{"compound": "CaPt4Ga2 intermetallic", "space_group": "P4_2/mnm", "system": "(310) face", "method": "r²SCAN", "WF [eV]": 4.30}
{"compound": "CuHf3N2", "space_group": "P63/mmc", "method": "r²SCAN", "V/N [Å³/atom]": 13.8}
{"compound": "barium rhodium boride (BaRh6B4)", "space_group": "P6/mmm", "system": "(10-10) face", "method": "the study of adsorption in the RPA (on RPBE's orbitals and structures)", "RPA energy of atop CO relative to its most stable non-atop site [eV]": 0.10}
{"compound": "TeSO4", "space_group": "Cc", "method": "r²SCAN", "magnetization M [μ_B/atom]": 0.00}
{"compound": "Ir", "method": "r2SCAN, from the Fermi surface", "mean plasma frequency [eV]": 10.85}
{"compound": "rubidium aluminum tungsten oxide (RbAlW2O8)", "space_group": "P-3m1", "method": "r2SCAN+U", "computed band-gap energy [eV]": 5.28}
{"compound": "La2PtSi", "space_group": "Amm2", "method": "r²SCAN", "magnetization M [μ_B/atom]": 0.00}
{"compound": "β-HfMo2O8", "method": "HSE06", "V/N [Å³/atom]": 13.0}
{"compound": "SnS2", "space_group": "P21/c", "method": "rev-vdW-DF2", "V/N [Å³/atom]": 27.2}
{"compound": "Zr2Fe3Al intermetallic", "space_group": "P6_3/mmc", "system": "(0001) face", "method": "RPBE", "remark": "on the Zr side of (0001), next to Zr", "RPBE energy barrier for dissociative chemisorption of H2O(g) [eV]": 0.04, "ΔE‡(H2O* dissociation, RPBE) [eV]": 0.61, "RPBE transition-state energy for H2O dissociation [eV]": 0.04, "RPBE energy of H2O fragments coadsorbed on neighboring sites [eV]": -1.52}
{"compound": "Ca8Nb7O19(AsO7)(O2)3", "space_group": "P1", "method": "r²SCAN", "bulk modulus B [GPa]": 100}
{"compound": "In2SbSe(110) surface", "space_group": "P4/mmm", "method": "r²SCAN", "WF [eV]": 4.40}
{"compound": "zinc beryllium oxide (Zn2BeO3)", "space_group": "Cmc2_1", "method": "the study of doping limits (r2SCAN, against HSE06's band edges)", "p-type pinning level E_pin − E_VBM [eV]": 0.40, "E_CBM − E_pin for n-type doping [eV]": -0.56, "minimum of the electron and hole doping limits [eV]": -0.56}
{"compound": "zirconium molybdenum oxide (ZrMo2O8)", "space_group": "P-3m1", "method": "r²SCAN", "computed band-gap energy [eV]": 3.62}
{"compound": "ZnAl2GeN4", "space_group": "I-42m", "method": "r²SCAN", "formation energy per atom [eV per atom]": -0.97}
{"compound": "SrCaO2", "space_group": "Pnma", "system": "(111) surface", "method": "r²SCAN", "surface energy per unit area [J/m^2]": 1.00}
{"compound": "Nb2PtAl3", "space_group": "P63/mmc", "system": "(21-30) surface", "method": "r²SCAN", "surface energy per unit area [J/m^2]": 2.25}
{"compound": "Fe6CoAl intermetallic", "space_group": "P4/mmm", "system": "(001) face", "method": "RPBE", "DFT (RPBE) adsorption energy for H* [eV]": -0.308, "DFT-RPBE CO adsorption energy [eV]": -1.58, "RPBE adsorption energy of H relative to that of CO [eV]": 1.28}
{"compound": "YB2C2", "space_group": "P4/mbm", "method": "PBEsol", "magnetization M [μ_B/atom]": 0.00}
{"compound": "CaB4S7", "space_group": "Pmn21", "method": "the study of doping limits (r2SCAN, against HSE06's band edges)", "E_CBM − E_pin for n-type doping [eV]": 1.63, "p-type pinning level E_pin − E_VBM [eV]": 0.52, "max(n-type doping limit below CBM, p-type doping limit above VBM) [eV]": 1.63}
{"compound": "D019 ZrNi3(10-11) surface", "system": "spin-restricted", "method": "PBEsol", "WF [eV]": 4.45}
{"compound": "MgCoNi intermetallic", "space_group": "Amm2", "method": "r²SCAN", "bulk modulus B [GPa]": 128}
{"compound": "SnGe2O6", "space_group": "C2/c", "method": "r²SCAN", "remark": "without LO-TO splitting", "highest Γ-point phonon frequency [1/cm]": 983}
{"compound": "NaCl-type DyS(100) surface", "method": "r²SCAN", "r²SCAN adsorption energy E_ads of molecularly adsorbed H2 [eV]": -0.13}